ordered Sn0.375Si0.625 (P-43m) was studied in PET-OMAD-S (machine-learned potential), where its volume equals 25.0 Å³ per atom.
Li3Sb (Fm-3m) (-0.8% uniaxial strain along [110]) was studied in PBEsol, where its density equals 3.487 g/cm³, its mean distance to the nearest neighbour equals 2.800 Å, its shortest distance from Sb to its first shell of neighbours equals 2.799 Å, its longest distance from Sb to its first shell of neighbours equals 2.809 Å and its mean transverse strain equals 0.157 %. As measured, unstrained Li3Sb (β, Fm-3m) has a density of 3.34 g/cm³ (X-ray density).
ordered Ba0.5Sr0.5Te (P4/mmm) was studied in PBEsol, where its transverse speed of sound in a polycrystal equals 1.954 km/s and its elastic Debye temperature equals 190.3 K.
cubic aluminum antimonide (+3% uniaxial strain along [001]) was studied in PBEsol, where its density equals 4.192 g/cm³, its mean distance to the nearest neighbour equals 2.676 Å, its shortest distance from Al to its first shell of neighbours equals 2.676 Å, its longest distance from Al to its first shell of neighbours equals 2.676 Å and its mean transverse strain equals -0.951 %. When unstrained AlSb (F-43m) is measured, the density is 4.26 g/cm³ (300 K).